Simulation summary

Si-terminated tetragonal WSi2(112) surface with one Si atom at 2.5 Å depth replaced by Cu | rev-vdW-DF2 (remark: this method missed its lab check on pure metals) | substitutional energy of Cu at the Si site (μ_Cu and μ_Si from the pure solids): 1.23 eV | impurity segregation energy, E(this site) − E(same site type 4.4 Å deep): -0.30 eV
isolated HfO2(111) slab of 5 cation planes built from the cubic P-43m phase, at -1.5% biaxial strain, bare, held to its symmetry | one-shot HSE06 on r2SCAN+rVV10 orbitals and geometries (remark: not checked against measurements) | ΔE_bulk of the parent crystal at the same strain vs. the strain-free m-phase (P21/c): 196.9 meV per cation
gaseous C2F5CH=CH2, name: 3,3,4,4,4-pentafluoro-1-butene | B2GP-PLYP-D3(BJ)//ωB97X-D3(BJ) (remark: not checked against measurements; the ion is at best metastable; a dipole-bound anion wouldn't show in this basis) | adiabatic electron affinity EA_ad (pronounced bond stretching in the anion): -0.18 eV
Ag, V_Ag–Zr_Ag pair, most stable configuration on the diffusion path | DFT-PBEsol (remark: a rival form or path lies close; this method missed its lab check) | lowest principal value of the force dipole tensor (positive when it dilates the crystal): -0.5 eV | median of the three elastic dipole tensor eigenvalues (positive when the crystal tends to expand): -0.5 eV | maximum eigenvalue of the elastic dipole tensor P_ij (positive = expansive): -0.3 eV
gas-phase dissociative electron attachment e⁻ + AsH(NHMe)2 → As(NHMe)2 + H⁻ | r2SCAN-D4//ωB97X-D3(BJ) (remark: not checked against measurements) | 0 K thermochemical limit for the reaction: 2.14 eV
an isolated pair of neutral Ni and Sn atoms, lowest electronic state found, relative to the separate atoms | scalar-relativistic PBE0 (remark: not checked against measurements) | interaction energy ΔE_int at 0.7 Å: 643.2 eV | interaction energy ΔE_int at 0.8 Å: 393.6 eV | interaction energy ΔE_int at 0.9 Å: 247.8 eV | interaction energy ΔE_int at 1 Å: 157.0 eV | interaction energy ΔE_int at 1.1 Å: 98.08 eV | interaction energy ΔE_int at 1.2 Å: 61.11 eV
free-standing (101) slab of tetragonal (P42/nmc) Hf0.5Zr0.5O2 with 6 cation layers, 1×2 periodicity, adsorbate-free, plane-by-plane Hf/Zr alternation, hkl relative to a 3.6 × 3.6 × 5.2 Å cell | r2SCAN+rVV10 (remark: not checked against measurements) | surface stress along the 7.16 Å cell edge (tensile positive): 3.29 N/m | surface stress perpendicular to the 7.16 Å cell edge (tensile positive): 4.63 N/m | surface shear stress magnitude along the 7.16 Å cell vector: 0.01 N/m
sphalerite-structure AlN:(Mg,V) with 33.3 at.% Mg and 16.7 at.% V relative to all cations, fully relaxed Al24Mg16V8N48 supercell, one special quasi-random structure | DFT-PBEsol (remark: not checked against measurements) | ΔE vs. wurtzite (B4): 41.0 meV per formula unit
O interstitial in amorphous InGaZnO4 (cooling rate 3 K/ps), at a site where it rests at charge 0 as a peroxide ion, with O bonded to Zn at 1.97 Å, Ga at 2.11 Å, In at 2.29 Å, and O bonded to Zn at 2.08 Å, Zn at 2.14 Å | DFT (r2SCAN) (remark: a learned potential made the glass; not checked against measurements, and a related check on crystals missed; the RPA puts such levels lower in energy; one site in one model; includes a lasting rearrangement of the glass) | (-2/0) thermodynamic transition level below the conduction band edge: 0.85 eV
YAl3N4 [Cm], Sn on Al's site, an ordered alloy, on the 2a site with 4 N neighbours at a mean 1.96 Å | hybrid DFT (HSE06) (remark: this method missed its lab check) | highest stable charge q: 1 e | lowest stable charge state: -1 e
α-Al2O3, point defect Sr_Al | DD-RSH-CAM (remark: a lower state may be missing; a further charge may be stable; this method missed its lab check) | highest stable charge q: 1 e | lowest stable charge state: -1 e
α-AlF3(01-12) carrying one AlF3 adspecies, ligand transfer F* + SiCl4 → Cl* + SiFCl3, which hands Cl to the added Al atom (originally bonded to 5 F; already with 1 Cl in place of as many F), 1.92 nm² slab cell | ωB97M-V//r2SCAN+rVV10 (remark: r2SCAN+rVV10 missed its lab check on barriers; a lower path may exist; the barrier may be largely the molecule's release from another site) | intrinsic activation energy (relative to the adsorbed reactant): 1.14 eV | ΔE_TS (relative to the separated reactants): 0.51 eV | E_a,rev (from the adsorbed products): 1.55 eV | highest overall barrier between any state and a later state, with the desorption step counted: 1.14 eV
Ti(cyclo[CCHCHCHCHCH])(C6H6) adsorbed on N/Ti-terminated TiN(100) | optB88-vdW//rev-vdW-DF2 (remark: the same calculation in rev-vdW-DF2 missed its lab check) | formation energy, ΔE_form, using solid Ti, CH4 gas and H2 gas as references: 11.09 eV
Ge–H oxidation reaction of Ge(GeH3)2(OH)-H (a model cluster for germanium) with the HO2⁻ ion in aqueous solution, 3 additional explicit water molecules, 1 M etchant, single-step oxidation | PBE0-D3(BJ)/SMD//B3LYP-D4 (remark: this method missed its lab check; B3LYP-D4 and ωB97M-V disagree, so the saddle may be misplaced; ωB97M-V's barriers for Ge and SiGe are far above those from measured etch rates) | effective activation Gibbs energy at 25 °C (maximum rise above the lowest preceding minimum, reactants included): 99.6 kJ/mol | log10 of the reaction rate per bond in 1/s from the Eyring equation at 25 °C with 1 M etchant: -4.7
neutral H atom interacting with a neutral Ar atom in vacuum, lowest-lying electronic state obtained | scalar-relativistic r2SCAN | HOMO energy at 1.2 Å: -2.76 eV | HOMO energy at 1.3 Å: -3.21 eV | HOMO energy at 1.4 Å: -3.77 eV | HOMO energy at 1.5 Å: -4.35 eV | HOMO energy at 1.6 Å: -4.91 eV | HOMO energy at 1.8 Å: -5.87 eV
gas-phase dissociation Hacac → CH3C(O)CHC(CH2)OH + H, parent molecule: acetylacetone (enol) | PBE0-D3(BJ)//ωB97X-D3(BJ) (remark: not checked against measurements) | D_0: 3.74 eV
bare Mo(110), surface Mo atom (bonded to 10 Mo, and to S of the adsorbate; level with the adsorbate-free surface's top heavy atom) beside reacted SF6 (split into S (on Mo) and 6 × F (on Mo)), coverage 0.89 per nm² | RPBE ΔSCF on r2SCAN+rVV10 geometries (remark: its lab check passed, but had no case like this; other products may be lower) | Fermi-referenced Mo 3d5/2 XPS binding energy calibrated to a single measured peak: 227.78 eV | Mo 3d5/2 chemical shift referenced to the substrate's own Mo 3d5/2 line: -0.12 eV
cristobalite-like GeSe2 [I-42d, no. 122], point defect La_Ge | r2SCAN+rVV10 | lanthanum Bader net charge at a total defect charge of +1: 1.82 e | lanthanum Bader net charge at a total defect charge of -1: 1.78 e
reaction N2H4* → 2 NH2* on Mo/N-terminated β-Mo2N(001) | harmonic transition-state theory on r2SCAN+rVV10//rev-vdW-DF2 (remark: the same calculation in rev-vdW-DF2 missed its lab check on barriers) | log10(k_f/s⁻¹) at 200 °C: 10.8 | log10(k_f/s⁻¹) at 300 °C: 11.2 | log10(k_f/s⁻¹) at 400 °C: 11.6 | log10 of the reverse rate coefficient in s⁻¹ per surface site at 300 °C, for unit coverages of the reacting species: -10.3 | log10 of the reactive sticking coefficient at 300 °C: 0.0
gaseous Nb(C5H4tBu)2Cl2, from the crystal with space group P212121, 4 formula units per primitive cell | r2SCAN on an unrelaxed geometry taken from a crystal | energy of the S = 3/2 state relative to the S = 1/2 state: 357 kJ/mol
Pca2₁ ZrO2 with Y on 3.12% and Ta on 3.12% of the cation sites, zero stress, single Zr30YTaO64 SQS, homogeneous polarization switching via Pbcm, O ions crossing the cation planes | r2SCAN+rVV10 (remark: this method missed its lab check; real films switch at far lower fields) | intrinsic coercive field for forward switching, from the steepest slope of the energy path: 13.8 MV/cm | intrinsic E_c from the steepest slope of the path (backward): 14.0 MV/cm
Ag2 cluster on H-terminated Si(111) (one H per top Si atom), non-reacted adsorption configuration | r2SCAN+rVV10 (remark: this method missed its lab check) | energy of the heaped or upright form less the flat-lying form: -0.07 eV
reaction [Cr(NH3)3(H2O)3]³⁺ ⇌ [Cr(NH3)3(OH)(H2O)2]²⁺ + H⁺ in aqueous solution | PBE0-D3(BJ)/SMD//B3LYP-D4 with 12 explicit outer waters (remark: the same calculation in ωB97M-V/SMD missed its lab check; the method's mean absolute error on like measurements is 2.2 log units) | −log K_a at 25 °C: 1.1
the reaction SiClF2* → SiF2* + Cl* on Si-terminated tetragonal MoSi2(112) | harmonic transition-state theory on optB88-vdW//rev-vdW-DF2 (remark: the same calculation in rev-vdW-DF2 missed its lab check on barriers; the saddle has no imaginary mode on a rigid slab) | log10(k_f/s⁻¹) at 200 °C: 8.9 | log10(k_f/s⁻¹) at 300 °C: 9.4 | log10(k_f/s⁻¹) at 400 °C: 9.8 | log10 of the reverse rate coefficient in s⁻¹ per surface site at 300 °C, for unit coverages of the reacting species: 8.5
4H-SiC [P63mc], B on Si's site, on the hexagonal site of Si, net spin 1 μB at charge 0 and 0 μB at charge -1 | hybrid DFT (HSE06) (remark: the carrier changes its orbital on the way; such barriers missed their lab check, and real ones can be far lower) | classical barrier to electron trapping by the defect in charge state 0, from configuration-coordinate curves: 1.40 eV
neutral C atom interacting with a neutral Na atom in vacuum, lowest state found, E(AB) − E(A) − E(B) | scalar-relativistic r2SCAN (remark: not checked against measurements) | interaction energy ΔE_int at 0.07 Å: 8665.4 eV | interaction energy ΔE_int at 0.1 Å: 5171.2 eV | interaction energy ΔE_int at 0.125 Å: 3632.3 eV | interaction energy ΔE_int at 0.15 Å: 2670.6 eV | interaction energy ΔE_int at 0.2 Å: 1599.7 eV | interaction energy ΔE_int at 0.25 Å: 1062.6 eV
indium gallium oxide (amorphous, 1 In per 5 Ga), Ga atom (neighbours O at 1.86, 1.89, 1.98 and 2.03 Å; H at 1.69 Å; nearest metal Ga at 2.96 Å; 1.69 Å from the defect) at an O vacancy holding one H (charge +1; as H on metal; the missing O was bonded to 1 In and 3 Ga; nearest metals Ga at 2.0 Å, In at 2.3 Å, Ga at 2.4 Å, Ga at 2.9 Å and In at 3.6 Å) | DFT (r2SCAN) (remark: not checked against measurements; a learned potential made the glass; without the cell's charged background, about 0.2 eV higher per unit of positive charge; with the core hole its sign may differ) | Ga 1s XPS binding energy shift (initial-state approximation) referenced to the mean of all Ga sites in the defect-free film: 0.16 eV | initial-state contribution to the Ga 1s binding energy shift, referenced to the same atom with no defect present: 0.03 eV
gaseous WFCl5⁺, doublet, cation of: pentachlorofluorotungsten | ωB97X-D3(BJ) | lowest Hirshfeld spin population (N_α − N_β) on one Cl atom: 0.00 | maximum Hirshfeld N_α − N_β on one Cl atom: 0.50
beta-Ga2O3, point defect Ti_Ga, q = +1 defect on the Ga(oct) site, excl. free-carrier scattering, directional avg. | r2SCAN + T-matrix and Boltzmann transport (remark: this method missed its lab check on dopants that give free carriers; the defect's scattering is probably a little low; the change in the bonds probably reaches beyond the atoms calculated) | lattice thermal conductivity at room temperature for a defect concentration of 1 × 10¹⁷ cm⁻³: 18.7 W/m·K | lattice component of the thermal conductivity at room temperature with 1 × 10¹⁸ defects per cm³: 18.7 W/m·K | phonon thermal conductivity at room temperature and a defect density of 1 × 10¹⁹ cm⁻³: 18.6 W/m·K | lattice contribution to the thermal conductivity at room temperature with 1 × 10²⁰ defects per cm³: 17.9 W/m·K | lattice thermal conductivity at room temperature for a defect concentration of 1 × 10²¹ cm⁻³: 14.0 W/m·K
neutral Be atom interacting with a neutral Hg atom in vacuum, lowest state found, E(AB) − E(A) − E(B) | scalar-relativistic PBE0 (remark: not checked against measurements) | interaction energy ΔE_int at 0.15 Å: 9239.8 eV | interaction energy ΔE_int at 0.2 Å: 5122.1 eV | interaction energy ΔE_int at 0.25 Å: 3161.3 eV | interaction energy ΔE_int at 0.3 Å: 2088.0 eV | interaction energy ΔE_int at 0.35 Å: 1428.4 eV | interaction energy ΔE_int at 0.4 Å: 1002.5 eV
Heusler ScAg2In, DFT-r2SCAN optimised crystal structure | HSE06 + Boltzmann transport with a constant relaxation time (remark: the same calculation in r2SCAN missed its lab check on Hall coefficients for a constant mean free path; the mean Hall coefficient's sign depends on the scattering that is assumed) | ordinary R_H at 295 K (low-field limit, negative if electron-like): -0.207 ×10⁻¹⁰ m³/C
product-side complex on the gas-phase ligand-exchange pathway from Si(OCH3)4 + AlH3 to SiH(OCH3)3 + AlH2(CH3O), singlet spin state | ωB97M-V//ωB97X-D3(BJ) (remark: not checked against measurements) | relative enthalpy ΔH at 298 K (isolated reactants taken as zero): -123.9 kJ/mol